{"compound": "monoclinic HfO2", "space_group": "P21/c", "system": "F_O–v_O center, on the O site with 3 Hf neighbours at a mean 2.08 Å and the O site with 3 Hf neighbours at a mean 2.08 Å, net spin 0 μB at charge +3 and 1 μB at charge +2", "method": "HISS", "remark": "the pair isn't bound at some charges; the host also self-traps holes; such values missed their lab check", "emission bandwidth at 0 K for hole capture by a center of charge +2 [eV]": 0.54}
{"compound": "diamond cubic Si", "space_group": "Fd-3m", "system": "Pt on Si's site next to interstitial H, net spin 0 μB at charge +1 and 1 μB at charge 0", "method": "hybrid DFT (HSE06)", "remark": "such values missed their lab check", "emission linewidth at 0 K for electron capture by the +1 charge state [eV]": 0.08, "emission bandwidth at 0 K for hole capture by a center of charge 0 [eV]": 0.05}
{"compound": "4H-SiC", "space_group": "P63mc", "system": "point defect Pt_i, net spin 1 μB at charge -1 and 0 μB at charge -2", "method": "HISS", "remark": "such values missed their lab check", "emission bandwidth at 0 K for hole capture by a center of charge -2 [eV]": 0.45}
{"compound": "GaN", "system": "point defect Mo_i, net spin 2 μB at charge +2 and 1 μB at charge +1", "method": "HISS", "remark": "such values missed their lab check", "emission linewidth at 0 K for electron capture by the +2 charge state [eV]": 0.33}
{"compound": "beta-Si3N4", "space_group": "P63/m", "system": "vacancy of N, on the N site with 3 Si neighbours at a mean 1.74 Å, net spin 1 μB at charge -2 and 0 μB at charge -3", "method": "hybrid DFT (HSE06)", "remark": "such values missed their lab check", "emission bandwidth at 0 K for hole capture by a center of charge -3 [eV]": 0.63}